- one added water molecule (whole or as two hydroxyls) in amorphous In-Zn oxide (In:Zn = 1:2), charge 0, as two hydroxyls, with O bonded to Zn at 1.99 Å, Zn at 2.14 Å, In at 2.27 Å, and O bonded to Zn at 2.09 Å, In at 2.17 Å: r²SCAN (remark: a learned potential made the glass) highest harmonic wavenumber of the defect's atoms, with the host held 3398 cm-1, mean Bader charge of that O -1.29 e
- sinoite (disilicon dinitride oxide), Sn at the Si position (SnSi), charge -1, spin 1/2, about C1 symmetry, nucleus: O with 1 Si at 1.62 Å and 1 Sn at 2.02 Å, 2.02 Å from the atom with the most spin: HSE06 (remark: this charge is never the stable one) net p spin on the atom (in its PAW sphere) 0.145 electrons
- Sn–N bond-breaking reaction of Sn(OH)3-NHSn(OH)3 (a cluster representing an oxidized tin nitride surface) with F⁻ in water, with 3 extra explicit water molecules and 1 M etchant, route where the new group first attaches to the metal: ωB97M-V/SMD//B3LYP-D4 (remark: this method missed its lab check; the metal has fewer neighbors than in many solids, so may react far more easily than its film; the metal may hold too few waters; ωB97M-V's barriers on metals are below measured ones; forms with a further bridge, which can be much lower, were left out) Gibbs energy barrier at 25 °C (largest rise from the reactants or any minimum reached first) 71.8 kJ/mol, log10 of the Eyring rate per bond in s⁻¹ (25 °C, 1 mol/L of etchant) 0.2
- the gas-phase reaction MoO(OtBu)4 → MoO(OH)(OtBu)3 + Me2C=CH2: r2SCAN-D4//PBE0-D3(BJ) (remark: not checked against measurements) activation enthalpy at 298 K (one step) 165.1 kJ/mol
- Pca2₁ Hf0.5Zr0.5O2 with 18.8% Sm on cation sites, compensated by vacancies on 4.69% of O sites, unstressed, disorder represented by a single Hf13Zr13Sm6O61 quasirandom cell: r²SCAN (remark: not checked against measurements; the polar phase is strongly distorted; a more distorted form of the stress-free polar phase is lower) Hill bulk modulus 191 GPa, Hill shear modulus 80 GPa
- perovskite CaTiO3 with 1 Mg for Ti and 2 Ta for Ti in 8 formula units, lowest arrangement found, stress-free, space group P1, pseudocubic axes a ≤ b ≤ c, single domain at 0 K and fixed strain: LDA (remark: the same calculation in r2SCAN+rVV10 missed its lab check; the cell is polar, so this may be a frozen ferroelectric's response; r2SCAN+rVV10 overestimates undoped CaTiO3's permittivity) mean static permittivity 116, static permittivity along a 133, static permittivity along b 164, static permittivity along c 52.4
- GaF3 in the amorphous phase, reaction Ga* + 3 F* + 2 Sn(acac)2(g) → Ga vacancy + GaF(acac)2(g) + 2 SnF(acac)(g) at a top Ga atom (originally bonded to 5 F), cell area 1.39 nm²: rev-vdW-DF2//r2SCAN+rVV10 (remark: r2SCAN+rVV10 missed its lab check on which materials etch; one site of one small amorphous model) overall reaction energy per atom removed 1.09 eV
- carbon [#227], substitutional Cd impurity (CdC), defect charge +1, spin moment 3 μB, phonon-electron scattering not included: HSE06 (partly with r2SCAN force constants) + T-matrix and Boltzmann transport (remark: the same calculation in r2SCAN missed its lab check on dopants that give free carriers; leaves out scattering by the defect's spin or reorientation; from a small supercell, whose images affect the defect strongly) lattice thermal conductivity at 300 K (1e17 defects/cm³) 2590 W/(m K), lattice thermal conductivity at 300 K (1e18 defects/cm³) 2410 W/(m K), lattice thermal conductivity at 300 K (1e19 defects/cm³) 1660 W/(m K), lattice thermal conductivity at 300 K (1e20 defects/cm³) 541 W/(m K)